First-principles data

Calculations on LaLu$_3$O$_6$ (space group Pmc2$_1$, No. 26) with HSE06 hybrid DFT yield a calculated energy band gap of 5.99 eV.

With GGA-PBE, we obtain for Co$_2$NbSi$_2$ (space group I4/mmm, No. 139) a magnetic moment of 0.00 Bohr magnetons per atom.

Calculations on Cs$_2$Nb$_3$Rh$_3$Te$_{12}$ (space group P1, No. 1) with r2SCAN+rVV10 yield an E$_{form}$ of -0.63 eV atom⁻¹.

Calculations on AlB$_2$O$_6$Sc (space group R$\bar{3}$, No. 148) with r2SCAN meta-GGA yield a mean atomic volume of 8.9 Å³/atom.